Crystal & Space group & System & Theory & Remark & Result \\
\hline
inverse Heusler CoFe2Si & F-43m, No. 216 & - & r²SCAN & - & r2SCAN full-QHA average linear CTE at 300 K 11.6 ppm/°C; absolute ratio of negative- to positive-Grüneisen mode contributions to thermal expansion at 300 K, calculated with r²SCAN 0.0 % \\
2H-MoSe2 & - & - & r²SCAN & - & total magnetic moment per atom 0.00 Bohr magnetons per atom \\
BaC & C2/m, No. 12 & - & PBEsol with the coupling to phonons & - & Sommerfeld coefficient 3.64 mJ/(mol K²) \\
VScC2 & P-6m2, No. 187 & - & phonons alone in PBEsol, at 300 K & - & electron mean free path at 300 K 9.5 nm \\
monazite-type BiPO4 & P21/c, No. 14 & temperature: 300 & r²SCAN & - & largest eigenvalue of κ_lat (r2SCAN, phonon BTE, T = 300 K) 1.78 W m⁻¹ K⁻¹; isotopically pure average lattice thermal conductivity at 300 K (r2SCAN, BTE) 1.47 W m⁻¹ K⁻¹; r2SCAN BTE 4ph share of heat-carrying phonon scattering at T = 300 K 13 %; Λ at κ_cum/κ_L = 0.5 (r2SCAN phonon BTE, 300 K) 3.1 nm \\
HfZrO4 & P-4m2 & - & r²SCAN & - & volume per atom 11.2 Å^3/atom \\
VNbO5 & P4, No. 75 & - & r²SCAN & - & highest piezoelectric coupling k² for thickness-longitudinal vibration 41.2 %; maximum longitudinal piezoelectric strain coefficient 22.9 pC/N; maximum longitudinal piezoelectric constant e_33 2.21 C/m2; max. clamped-film piezoelectric constant e31,f 0.56 C/m2; piezoelectric voltage coefficient g_33 along the direction of its maximum 190.2 mV m/N; piezoelectric d coefficient for hydrostatic loading 15.5 pC/N \\
Ga2InAsTe3 & Cm, No. 8 & temperature: 300, bands: hse06, carriers: holes, doping: 19 & AMSET without the carriers' screening of phonons (r2SCAN's bands fitted to HSE06's, with spin-orbit coupling) & - & AMSET thermopower at 300 K for 10¹⁹ cm⁻³ hole doping 204 uV/K \\
Mg2SbN & P63/mmc, No. 194 & - & r2SCAN+rVV10 & - & width of the hyperbolic energy window 1.43 eV; chroma C* 12; perceptual lightness L* 78; CIE a* -6; CIELAB b* 10; minimum ħω_p over polarizations 0.12 eV \\
SrBaS2 & R-3m, No. 166 & - & HSE & - & computed minimum vertical gap between the valence and conduction bands 3.54 eV \\
NaOH·2H2O & Amm2 & - & r2SCAN+rVV10 & - & volume per atom 7.8 Å^3/atom \\
Zr3Te4 & P2/m, No. 10 & - & r2SCAN+D4 & - & formation energy -1.02 eV/atom \\
wakefieldite (VYO4) & - & - & r2SCAN+rVV10 & - & frequency of the lowest Γ-point optical mode 82 cm⁻¹; highest Γ-point phonon frequency including LO–TO splitting 974 cm⁻¹; mean wavenumber of the polar vibrational modes 253 cm⁻¹ \\
BeNa2F4 & P21/c, No. 14 & - & r²SCAN & - & static dielectric constant κ 4.5 \\
CsNaPdP2 & Cmcm & - & PBEsol, on the structure from r2SCAN+rVV10, of the electrons alone, at long wavelengths & - & n_PBEsol 3.169; PBEsol birefringence 1.272 \\
VLi2P2 & P-3m1, No. 164 & - & r²SCAN & - & volume per atom 14.8 Å^3/atom \\
GaSr6Ge & P-6, No. 174 & - & r²SCAN & - & volumetric mass density 3.60 g/cm3; energy relative to competing phases 42 meV atom⁻¹; density of states at the Fermi level 0.41 per eV per atom \\
Ag2Sr3Ge2Te & P63/mmc, No. 194 & - & r²SCAN & - & volumetric mass density 5.63 g/cm3; cohesion energy 3.49 eV/atom; density of states at the Fermi level 0.164 per eV per atom \\
InGeTe3 & R-3, No. 148 & - & r²SCAN & - & average electron effective mass 0.34 m0 \\
Sn4Hg6Cs3F23 & C2/m, No. 12 & - & r2SCAN with independent particles and HSE06's gap, where absorption reaches 1 per μm & by direct transitions alone, 0.17 eV above the indirect gap & absorption onset (α = 1 μm⁻¹) 3.61 eV \\
Be2Rh & Fd-3m, No. 227 & - & GGA-PBEsol & - & total magnetic moment per atom 0.00 Bohr magnetons per atom \\
SrCa2(O2)3 & I4/mmm & - & r²SCAN & - & electronic contribution to the dielectric constant 3.18; frequency of the lowest-lying optical mode -201 cm⁻¹; highest Γ-point phonon frequency including LO–TO splitting 946 cm⁻¹ \\
K2PtF6 & P-3m1 & - & r²SCAN & - & volumetric mass density 4.88 g/cm3; energy relative to competing phases -73 meV atom⁻¹; cohesion energy 3.79 eV/atom \\
Nb5B8Cl2 & P-3m1, No. 164 & - & r2SCAN+rVV10 & - & energy relative to competing phases 46 meV atom⁻¹ \\